{"compound": "bixbyite In2O3", "space_group": "Ia-3, No. 206", "system": "C–H complex (C_O–H_i), net spin 0 μB at charge +3 and 1 μB at charge +2, in a metastable form at charge +3", "method": "DD-r²SCAN", "remark": "it has rearranged away from the named sites; one charge is never the lowest (negative U)", "trap level Et − Ev (+3/+2) [eV]": 1.72, "trap depth Ec − Et (+3/+2) [eV]": 1.80}
{"compound": "bromellite (BeO)", "system": "interstitial Fe (Fe_i)", "method": "HSE06 hybrid DFT", "remark": "a lower state may be missing; less sure for a partly filled d or f shell; the host's gap may be too narrow; the guest may have taken a host atom's site; this method missed its lab check", "trap level Et − Ev (+3/+2) [eV]": 1.59, "trap depth Ec − Et (+3/+2) [eV]": 7.97, "trap level Et − Ev (+2/+1) [eV]": 4.36, "trap depth Ec − Et (+2/+1) [eV]": 5.20, "trap level Et − Ev (+1/0) [eV]": 6.33, "donor ionization energy (+1/0) [eV]": 3.23}
{"compound": "monoclinic HfO2", "system": "Ti–N complex (Ti_Hf–N_i), net spin 0 μB at charge +1 and 1 μB at charge 0, in a metastable form at charge 0", "method": "HISS", "remark": "one charge is never the lowest (negative U); this method missed its lab check", "trap level Et − Ev (+1/0) [eV]": 3.77, "donor ionization energy (+1/0) [eV]": 2.81}
{"compound": "ordered Ga0.875Al0.125As", "space_group": "F-43m, No. 216", "system": "Ir dopant on a Ga site (IrGa), an ordered alloy, on the 4a site with 4 As neighbours at a mean 2.46 Å", "method": "r²SCAN with HSE06 band edges", "remark": "spin-orbit coupling matters here, and is left out; less sure for a partly filled d or f shell; a charge may not be stable", "trap level Et − Ev (+2/+1) [eV]": 0.15, "trap depth Ec − Et (+2/+1) [eV]": 1.33}
{"compound": "cubic Y2O3", "space_group": "Ia-3", "system": "Zr on Y's site next to interstitial O, in its lowest form at each charge", "method": "r2SCAN meta-GGA", "remark": "one charge would lose its carrier to a band; not checked against measurements", "trap level Et − Ev (-1/-2) [eV]": 4.78, "pressure coefficient of ε(-1/-2) − EV [meV/GPa]": 24, "∂(E_CBM − ε(-1/-2))/∂P [meV/GPa]": 4}
{"compound": "MgZnSe2", "space_group": "P-4m2", "system": "interstitial Cr, an ordered alloy", "method": "r²SCAN+rVV10 with HSE06 band edges", "remark": "a lower state may be missing; less sure for a partly filled d or f shell; the host's gap may be too narrow", "trap level Et − Ev (+2/+1) [eV]": 0.80, "trap depth Ec − Et (+2/+1) [eV]": 2.14, "trap level Et − Ev (+1/0) [eV]": 2.86, "donor ionization energy (+1/0) [eV]": 0.08}
{"compound": "rhombohedral YOF", "space_group": "R-3m", "system": "Rh on Y's site", "method": "DD-RSH-CAM", "remark": "less sure for a partly filled d or f shell; the host's gap may be too wide", "trap level Et − Ev (+2/+1) [eV]": 2.62, "trap depth Ec − Et (+2/+1) [eV]": 5.90, "trap level Et − Ev (+1/0) [eV]": 2.95, "donor ionization energy (+1/0) [eV]": 5.58, "acceptor ionization energy (0/-1) [eV]": 3.72, "trap depth Ec − Et (0/-1) [eV]": 4.80}
{"compound": "alpha-As2Te3", "system": "vanadium dopant on an As site, on the 4i site with 6 Te neighbours at a mean 2.87 Å", "method": "HSE06 hybrid DFT", "remark": "spin-orbit coupling matters here, and is left out; less sure for a partly filled d or f shell; this method missed its lab check", "acceptor ionization energy (0/-1) [eV]": 0.37, "trap depth Ec − Et (0/-1) [eV]": 0.37}
{"compound": "ordered Ga0.125Al0.875N", "space_group": "Cm, No. 8", "system": "interstitial Ar (Ar_i), an ordered alloy", "method": "DD-RSH-CAM", "remark": "the carriers may be the host's own; a lower state may be missing; the guest may have taken a host atom's site; a charge may not be stable; this method missed its lab check", "trap level Et − Ev (+3/+2) [eV]": 1.68, "trap depth Ec − Et (+3/+2) [eV]": 4.31}
{"compound": "Te on S's site beside a vacancy of S across the layer in free-standing monolayer 2H-MoS2", "method": "rev-vdW-DF2", "remark": "such values missed their lab check", "trap level Et − Ev (+1/0) [eV]": -0.29, "donor ionization energy (+1/0) [eV]": 2.02, "(+1/0) transition level referenced to vacuum [eV]": -6.45, "acceptor ionization energy (0/-1) [eV]": 1.60, "trap depth Ec − Et (0/-1) [eV]": 0.12, "(0/-1) transition level referenced to vacuum [eV]": -4.56}
{"compound": "alpha-Al2O3", "system": "Cl–vacancy complex (ClO–VAl), in its lowest form at each charge", "method": "DD-r²SCAN", "remark": "the spin is unsure; not checked against measurements", "acceptor ionization energy (0/-1) [eV]": 2.47, "pressure coefficient of ε(0/-1) − EV [meV/GPa]": 8, "∂(E_CBM − ε(0/-1))/∂P [meV/GPa]": 42}
{"compound": "baddeleyite (ZrO2)", "system": "Mg–Ti complex (MgZr–TiZr), in its lowest form at each charge", "method": "HSE06 hybrid DFT", "remark": "not checked against measurements", "trap level Et − Ev (0/-2) [eV]": 1.38, "pressure coefficient of ε(0/-2) − EV [meV/GPa]": 4, "∂(E_CBM − ε(0/-2))/∂P [meV/GPa]": -8}
{"compound": "GaN (gallium nitride)", "system": "Sc–vacancy complex (ScGa–VGa), in its lowest form at each charge", "method": "DD-r²SCAN", "remark": "the spin is unsure; not checked against measurements", "acceptor ionization energy (0/-1) [eV]": 1.60, "pressure coefficient of ε(0/-1) − EV [meV/GPa]": -5, "∂(E_CBM − ε(0/-1))/∂P [meV/GPa]": 43}
{"compound": "α-AlF3", "system": "interstitial Mn (Mn_i)", "method": "HSE06 hybrid DFT", "remark": "a lower state may be missing; less sure for a partly filled d or f shell; the host's gap may be too narrow; this method missed its lab check", "trap level Et − Ev (+2/+1) [eV]": 7.79, "trap depth Ec − Et (+2/+1) [eV]": 2.76}
{"compound": "zincblende ZnS", "space_group": "F-43m, No. 216", "system": "interstitial Al (Al_i)", "method": "HSE06 hybrid DFT", "remark": "a lower state may be missing; the guest may have taken a host atom's site; the host's gap may be too narrow; this method missed its lab check", "trap level Et − Ev (+1/-1) [eV]": 3.24, "trap depth Ec − Et (+1/-1) [eV]": 0.13}
{"compound": "excess Ru atom in non-crystalline TiSi2O6", "system": "mean over cells' lowest sites", "method": "PBEsol on r²SCAN geometries", "remark": "not checked against measurements; a learned potential made the glass", "trap level Et − Ev (+3/+2) [eV]": 0.63}
{"compound": "rutile GeO2", "space_group": "P42/mnm, No. 136", "system": "Ge vacancy (VGe), net spin 1 μB at charge -3 and 0 μB at charge -4", "method": "HSE06 hybrid DFT", "trap level Et − Ev (-3/-4) [eV]": 2.03, "trap depth Ec − Et (-3/-4) [eV]": 1.74}
{"compound": "InGaZnO4", "space_group": "P2/m", "system": "Li on Zn's site next to N on O's site, with its cations ordered, on the O site with 2 Ga + 2 Zn neighbours at a mean 2.03 Å, net spin 2 μB at charge +2 and 1 μB at charge +1, in a metastable form at charge +1", "method": "DD-r²SCAN", "remark": "one charge is never the lowest (negative U)", "trap level Et − Ev (+2/+1) [eV]": 1.84, "trap depth Ec − Et (+2/+1) [eV]": 2.24}
{"compound": "an extra Sn atom in phosphosilicate glass with one P to eight Si", "system": "mean over cells' lowest sites", "method": "r2SCAN meta-GGA", "remark": "not checked against measurements; the glass is a bond-switching model", "trap level Et − Ev (+2/0) [eV]": 2.57}
{"compound": "an adatom of Pt on free-standing monolayer 1T-PtS2", "method": "rev-vdW-DF2", "remark": "at one charge the adatom has sunk in, nearly as a split interstitial; such values missed their lab check", "trap level Et − Ev (-1/-2) [eV]": 2.49, "trap depth Ec − Et (-1/-2) [eV]": -0.73, "(-1/-2) transition level referenced to vacuum [eV]": -4.07}
{"compound": "ordered ZnSe0.25S0.75", "space_group": "P-43m, No. 215", "system": "Sn dopant on a Se site (SnSe), an ordered alloy", "method": "G₀W₀@r²SCAN + r²SCAN relaxation energies", "remark": "the host's gap may be too narrow; not converged with the cell's size; not checked against measurements", "trap level Et − Ev (-1/-2) [eV]": 2.99}
{"compound": "monoclinic As2Se3", "space_group": "P21/c, No. 14", "system": "Sc dopant on an As site (ScAs), on the 4e site with 3 Se neighbours at a mean 2.42 Å", "method": "HSE06 hybrid DFT", "remark": "less sure for a partly filled d or f shell", "acceptor ionization energy (0/-1) [eV]": 1.87, "trap depth Ec − Et (0/-1) [eV]": 0.17}
{"compound": "excess Co atom in non-crystalline AlN", "system": "mean over cells' lowest sites", "method": "HSE06 on r²SCAN geometries", "remark": "not checked against measurements; a learned potential made the glass", "trap level Et − Ev (+2/+1) [eV]": 1.04, "trap level Et − Ev (+1/0) [eV]": 2.46, "acceptor ionization energy (0/-1) [eV]": 2.80}
{"compound": "yttrium aluminum garnet (Y3Al5O12)", "system": "Fe dopant on an Y site (FeY)", "method": "HSE06 hybrid DFT", "remark": "less sure for a partly filled d or f shell; the host's gap may be too narrow; this method missed its lab check", "trap level Et − Ev (+1/0) [eV]": 0.61, "donor ionization energy (+1/0) [eV]": 5.68, "acceptor ionization energy (0/-1) [eV]": 3.09, "trap depth Ec − Et (0/-1) [eV]": 3.20}
{"compound": "ordered Hf0.5Zr0.5O2", "space_group": "P-1, No. 2", "system": "interstitial Co (Co_i), an ordered alloy", "method": "DD-RSH-CAM", "remark": "a lower state may be missing; less sure for a partly filled d or f shell; an unsure finite-size correction; the carriers may be the host's own; a charge may not be stable; this method missed its lab check", "trap level Et − Ev (+5/+3) [eV]": 0.49, "trap depth Ec − Et (+5/+3) [eV]": 6.04}
{"compound": "stibnite Sb2S3", "space_group": "Pnma, No. 62", "system": "interstitial Co (Co_i)", "method": "r²SCAN+rVV10 with HSE06 band edges", "remark": "a lower state may be missing; less sure for a partly filled d or f shell; a charge may not be stable; an unsure finite-size correction", "trap level Et − Ev (-3/-5) [eV]": 1.55, "trap depth Ec − Et (-3/-5) [eV]": 0.28}
{"compound": "diamond (C)", "system": "O–S complex (OC–SC), in its lowest form at each charge", "method": "HSE06 hybrid DFT", "trap level Et − Ev (+2/+1) [eV]": 1.29, "pressure coefficient of ε(+2/+1) − EV [meV/GPa]": 8, "∂(E_CBM − ε(+2/+1))/∂P [meV/GPa]": -3}
{"compound": "alpha-quartz SiO2", "space_group": "P3221, No. 154", "system": "Pd dopant on a Si site (PdSi)", "method": "DD-RSH-CAM", "remark": "less sure for a partly filled d or f shell; the host's gap may be too wide", "trap level Et − Ev (-2/-4) [eV]": 9.74, "trap depth Ec − Et (-2/-4) [eV]": 1.22}
{"compound": "ordered AlSb0.5As0.5", "space_group": "P-4m2, No. 115", "system": "interstitial O (O_i), an ordered alloy", "method": "DD-RSH-CAM", "remark": "not converged with the cell's size; a lower state may be missing; spin-orbit coupling matters here, and is left out; this method missed its lab check", "acceptor ionization energy (0/-1) [eV]": 0.43, "trap depth Ec − Et (0/-1) [eV]": 1.00}
{"compound": "rocksalt PbSe", "space_group": "Fm-3m, No. 225", "system": "interstitial Na (Na_i)", "method": "r²SCAN+rVV10 with HSE06 band edges + a hydrogenic model with r²SCAN's band mass", "remark": "a lower state may be missing; spin-orbit coupling matters here, and is left out; this method missed its lab check", "trap level Et − Ev (+1/0) [eV]": 0.72, "donor ionization energy (+1/0) [eV]": 0.00}
{"compound": "4H-SiC", "system": "C–P complex (CSi–PSi), on the quasi-cubic site of Si and the quasi-cubic site of Si, net spin 0 μB at charge +1 and 1 μB at charge 0", "method": "DD-r²SCAN", "remark": "one charge is never the lowest (negative U)", "trap level Et − Ev (+1/0) [eV]": 2.99, "donor ionization energy (+1/0) [eV]": 0.51}
{"compound": "tetragonal PbTiO3", "system": "Pt dopant on a Ti site (PtTi)", "method": "r²SCAN with HSE06 band edges", "remark": "spin-orbit coupling matters here, and is left out; less sure for a partly filled d or f shell; the host's gap is unsure", "trap level Et − Ev (0/-2) [eV]": 1.71, "trap depth Ec − Et (0/-2) [eV]": 1.34, "trap level Et − Ev (-2/-4) [eV]": 2.07, "trap depth Ec − Et (-2/-4) [eV]": 0.99}